DFT results

crystal, theory, In–Cl interatomic distance for the bond that reacts in the first reactant [angstrom], Mayer bond order of the reacting In-Cl bond in the first reactant, "q(In) (Hirshfeld, reactant 1) [e]", internuclear distance of the reacting H–N bond in the second reactant [angstrom], Mayer bond order of the second reactant's reacting hydrogen–nitrogen bond
protolytic elimination of HCl from In(NH2)Cl2 + NH3 to form In(NH2)2Cl in the gas phase, ωB97X-D3(BJ), 2.30, 1.02, 0.68, 1.01, 1.00